Computed values

r²SCAN+SOC predicts that the (101) surface of Nb5Te4 (space group I4/m) (13.7 Å film) (remark: doubtful: it includes the strain energy of another functional's geometry) has a surface formation energy of 1.0 J/m2.